(111)-oriented Si slab with each top Si atom singly terminated by Cl, recoil ejection of SiCl from the surface, kick 25° from the outward normal at a random open azimuth to the group SiCl as a whole, which has 3 Si-Si bonds to the surface and whose Si lies 2.06 Å below the highest atom, 1.15 nm² cell at 0 K by PBEsol on r2SCAN geometries (remark: the same calculation in r2SCAN missed its lab check on differences between elements' cohesive energies) -> energy required to fully detach neutral SiCl without re-optimisation of either fragment 5.94 eV